NbAlO₄ (Cmmm)
functional: hybrid DFT (HSE06)
computed smallest direct gap: 3.054 eV

PtRhCuAl3 (I4/mmm)
functional: PET-OMAD-S (machine-learned potential)
remark: doubtful: it relaxed to a cell whose proportions differ from the given one's by over 8%
shear modulus (Hill average): 46.35 GPa
Young's modulus (Hill average): 126.9 GPa
highest zone-centre vibration of the computed cell: 338.2 cm⁻¹
energy of mixing from Rh2CuAl3 and Pt2CuAl3 in the P4/mmm structure: 9.231 meV/atom
Poisson's ratio (Hill average): 0.369
longitudinal speed of sound in a polycrystal: 4.950 km/s

TaTlBa₂O₆ (Fm3̄m)
functional: hybrid DFT (HSE06)
volume: 14.9 Å³ per atom

SnNi₃N (Pm3̄m), +3% equibiaxial strain in (111)
functional: MACE-MPA-0 (machine-learned potential)
remark: without LO-TO splitting
top optical phonon: 386 cm⁻¹

Al₃BN₄ (P4̄3m), at a pressure of 6 GPa
functional: r²SCAN+D4
static permittivity: 9.2

Sc₃La (P6̄m2)
functional: rev-vdW-DF2
density of states within about 0.2 eV of the Fermi level: 1.735 states/eV per atom
mean Fermi velocity: 1.996 10⁵ m/s

WSTe (R3m), at a pressure of 3 GPa
functional: r²SCAN+rVV10
volume: 20.4 Å³ per atom

Sr2Ru4Ge2AsP (Amm2)
functional: MACE-MPA-0 (machine-learned potential)
bulk modulus: 68 GPa